DFT results

An atomically thin sheet of Ga4TeSeS2 was studied in GGA-PBEsol, where its electron effective mass equals 0.21 electron masses.

Within GGA-PBEsol, Zr2VN3 [Immm] (-0.5% uniaxial strain along [100]) is found to have a longest distance from Zr to its first shell of neighbours of 2.270 Å and a mean transverse strain of 0.136 %.

Within r2SCANh, Cs2LiBiCl6 [Fm-3m] is found to have a calculated smallest direct gap of 5.021 eV.

CoPt$_{4}$Ni$_{3}$ [No. 139] was studied in GGA-PBEsol, where its elastic constant C13 equals 200.4 GPa, its elastic constant C33 equals 325.8 GPa, its elastic constant C44 equals 137.3 GPa, its largest spin moment on one atom equals 1.899 μB, its orbital moment of the most magnetic element equals 0.082 μB and its Poisson's ratio (Hill average) equals 0.311.

Within HSE, MnFe$_{2}$MgN [No. 123] ((001) biaxial strain, ε = -1%) is found to have a magnetic moment of 1.64 μB per atom.

Within PET-MAD-S 1.6 (machine-learned potential), MgScPt$_{2}$Ga$_{2}$ [No. 164] is found to have a bulk modulus of 112 GPa.

Within r²SCAN, Pb$_{3}$SnS$_{4}$ [No. 221] is found to have a formation energy of -0.61 eV per atom.

NbNi4 [I4/m] was studied in LDA+SOC, where its density of states within about 0.2 eV of the Fermi level equals 1.162 states/eV per atom.